DFT results

Q: What does r2SCAN ΔSCF give for the point defect C_{N} in cubic boron nitride (charge -1, atom: B with 1 C at 1.55 Å and 3 N at 1.59 Å, 1.6 Å from the defect) (remark: such values missed their lab check, which had only other elements)?
A: The B 1s core-electron binding energy shift (ΔCEBE) relative to the pristine lattice is -2.02 eV, the initial-state component of the boron 1s XPS chemical shift, referenced to the defect-free host is -1.90 eV and the screening contribution to the B 1s binding-energy shift with respect to the pristine crystal is -0.12 eV.